crystal  symmetry  case  theory  bulk modulus [GPa]
intermetallic TaNb2W4Ru  R-3m  -  DFT-PBEsol  270
intermetallic MnCo2Ni8  C2/m  -  MEAM (force field)  190
SnB2O3F2  P31m  -  DFT-PBEsol  65
intermetallic IrPd2  I4/mmm  fixed CoPd2 cell  DFT-PBEsol  377
scandium tin arsenide Sc6Sn2As  P-62m  -  PET-MAD-S 1.6 (machine-learned potential)  72
intermetallic Mo2Co5NiAl4  I4/mmm  -  DFT-r2SCAN  220
NaZnCoH6  P312  -  SevenNet-0+D3(BJ) (machine-learned potential)  43
intermetallic MnCoNi2  Pmmm  -  MEAM (force field)  182